Formula; Symmetry; Case; Theory; Electron effective mass m* [mₑ]
zinc blende AlP; F-43m; lattice fixed to that of GaP; PBE; 0.31
hafnium tin oxide (HfSn3O8); P2/m; (001) plane strained biaxially by +1.2%; PBE; 0.21
barium strontium zirconium oxide (BaSrZr2O6); P4/mmm; -; PBEsol; 0.49
As1 I2 K1 Sr2; P-6m2; -; PBEsol; 0.22